DFT results

Task: estimate the AM05 result for Ag4SnSb (space group P4/mmm) (+1.5% biaxial strain in the (110) plane).
Answer: volume per atom 19.7 A^3/atom

Q: What does DFT-PBEsol give for monoclinic Cs2Mg2S4Sr (space group C2/m) (remark: without LO-TO splitting)?
A: The top zone-centre optical mode is 385 cm⁻¹.

Q: What does PET-OMAD-S+D3(BJ) (machine-learned potential) give for trigonal Mg2N2Sr (space group P-3m1) (biaxial ε_∥ = +2%, (0001) plane)?
A: The E_strained − E_unstrained is 7.587 meV atom⁻¹ and the ⟨σ_∥⟩ (tension positive) is 4.195 GPa.

Q: What does DFT-PBEsol give for TiIr3 (space group P63/mmc)?
A: The DOS within ~0.2 eV of E_F is 0.867 states/eV per atom, the shear modulus (VRH average) is 173.8 GPa, the VRH Young's modulus is 441.5 GPa, the elastic constant C11 is 574.7 GPa, the elastic constant C12 is 189.0 GPa and the elastic constant C13 is 186.1 GPa.